Simulation summary

A Ga atom (bonded to 4 O at 1.80 to 1.91 Å) in low-density a-InGaZnO4 (ρ = 5.24 g/cm³) (defect-free, quenched sample 5) was studied in r2SCAN with semicore states (remark: such values missed their lab check; a learned potential made the glass), where its quadrupole coupling C_Q of ⁷¹Ga equals 19.7 MHz.
Within LAK on r2SCAN geometries, a Ga atom (bonded to 4 O at 1.84 to 1.87 Å) in amorphous In-Ga-Zn-O (In:Ga:Zn = 1:3:2) (defect-free, quenched sample 7) (remark: such values missed their lab check; a learned potential made the glass) is found to have a quadrupole coupling C_Q of ⁷¹Ga of -7.9 MHz.